We ran transition-state theory on rev-vdW-DF2//r²SCAN+rVV10 on the reaction GeH4(g) + H* → GeH3* + H2(g) (exchange with a surface group; the molecule's Ge atom gives one of its own H atoms to the leaving group, and takes the surface's) at a surface Ge atom on Ge(111) surface covered with adsorbed hydrogen (lateral cell area of 1.25 nm²) (remark: not checked against measurements) and found that its log10 of the rate in s⁻¹ per unoccupied site for gas-phase reactant at 1 Torr crossing the barrier at 300 °C is -10.7, its log10 of the rate in s⁻¹ per unoccupied site for gas-phase reactant at 1 Torr crossing the barrier at 400 °C is -8.3 and its log10 of the rate in s⁻¹ per unoccupied site for gas-phase reactant at 1 Torr crossing the barrier at 500 °C is -6.5.
When the reaction O-Sb(OEt)2* + H2S → O-Sb(OEt)(SH)* + EtOH (co-reactant's ligand exchange; following O-H* + Sb(OEt)3 → O-Sb(OEt)2* + EtOH; the grafted Sb is bonded to one O of the surface) on silanol-terminated SiO₂(101) in the α-cristobalite structure, α_OH = 4.9 OH/nm² (single silanols only) (lateral cell area of 1.63 nm²) is calculated with transition-state theory on HSE06-D3(BJ)//r²SCAN+rVV10 (remark: r2SCAN+rVV10 missed its lab check on barriers), the log10 of the rate in s⁻¹ per unoccupied site for gas-phase reactant at 1 Torr crossing the barrier at 100 °C is 1.3, the log10 of the rate in s⁻¹ per unoccupied site for gas-phase reactant at 1 Torr crossing the barrier at 200 °C is 1.3, the log10 of the rate in s⁻¹ per unoccupied site for gas-phase reactant at 1 Torr crossing the barrier at 300 °C is 1.4, the log10 of the rate in s⁻¹ per unoccupied site for gas-phase reactant at 1 Torr crossing the barrier at 400 °C is 1.4, the log10 of the rate constant in s⁻¹ from the adsorbed state at 100 °C is 5.8 and the log10 of the rate constant in s⁻¹ from the adsorbed state at 200 °C is 6.9.
We ran transition-state theory on HSE06-D3(BJ)//r²SCAN+rVV10 with a ωB97M-V cluster correction on the etch step (*Si)2(*SiH)Si• + SF6(g) → (*Si)2(*SiH)SiF + SF5(g) (the dangling bond taking F from SF6) on H-terminated Si(100)-(2×1) (one H per dimer atom) (1.18 nm² slab model) (remark: r2SCAN+rVV10 missed its lab check on barriers; semilocal DFT tends to lower or remove radicals' barriers) and found that its log10 of the forward rate per vacant site (s⁻¹) from the gas at a reactant partial pressure of 1 Torr and 25 °C is -5.1, its log10 of the forward rate per vacant site (s⁻¹) from the gas at a reactant partial pressure of 1 Torr and 250 °C is -1.3, its log10 of the forward rate per vacant site (s⁻¹) from the gas at a reactant partial pressure of 1 Torr and 600 °C is 1.0, its log10 of the rate constant in s⁻¹ for reaction from the adsorbed state at 25 °C is 2.0 and its log10 of the rate constant in s⁻¹ for reaction from the adsorbed state at 250 °C is 7.0.
We ran transition-state theory on HSE06-D3(BJ)//r²SCAN+rVV10 with a ωB97M-V cluster correction on the reaction N-Ta(NH2)2(NMe2)2* + NH3 → N-Ta(NH2)3(NMe2)* + HNMe2 (co-reactant's ligand exchange; following N-H* + Ta(NMe2)5 → N-Ta(NMe2)4* + HNMe2 and then N-Ta(NMe2)4* + NH3 → N-Ta(NH2)(NMe2)3* + HNMe2 and then N-Ta(NH2)(NMe2)3* + NH3 → N-Ta(NH2)2(NMe2)2* + HNMe2; the grafted Ta is bonded to one NH of the surface) on (0001)-oriented beta-Si₃N₄ with surface concentrations of 6.0 NH₂/nm2 and 6.0 NH/nm2 (lateral cell size 1.50 nm²) (remark: r2SCAN+rVV10 missed its lab check on barriers) and found that its log10 of the gas-surface reaction rate per available site (s⁻¹) at a reactant partial pressure of 1 Torr and 100 °C is -4.4, its log10 of the gas-surface reaction rate per available site (s⁻¹) at a reactant partial pressure of 1 Torr and 200 °C is -3.0, its log10 of the gas-surface reaction rate per available site (s⁻¹) at a reactant partial pressure of 1 Torr and 300 °C is -2.2, its log10 of the gas-surface reaction rate per available site (s⁻¹) at a reactant partial pressure of 1 Torr and 400 °C is -1.5, its log10 of the rate constant (s⁻¹) for reaction from the adsorbed state at 100 °C is 0.5 and its log10 of the rate constant (s⁻¹) for reaction from the adsorbed state at 200 °C is 2.8.
When the ligand transfer Cl* + Hdmae → dmae* + HCl (dmae = 2-dimethylaminoethoxide), which hands dmae to a top Hf atom (originally bonded to 4 O and 3 Cl) on chlorinated monoclinic HfO2(-111), with 9.2 Cl per nm² (1.31 nm² cell) is calculated with transition-state theory on ωB97M-V//r²SCAN+rVV10 (remark: r2SCAN+rVV10 missed its lab check on barriers; a lower path may exist; includes the strain of a crowded layer), the base-10 logarithm of the forward rate per unoccupied site in s⁻¹, from the gas at 1 Torr, 150 °C is -8.8, the base-10 logarithm of the forward rate per unoccupied site in s⁻¹, from the gas at 1 Torr, 250 °C is -7.2, the base-10 logarithm of the forward rate per unoccupied site in s⁻¹, from the gas at 1 Torr, 350 °C is -6.1, the log10 of the rate constant (s⁻¹) from the adsorbed state at 150 °C is -4.2, the log10 of the rate constant (s⁻¹) from the adsorbed state at 250 °C is -0.9 and the log10 of the rate constant (s⁻¹) from the adsorbed state at 350 °C is 1.4.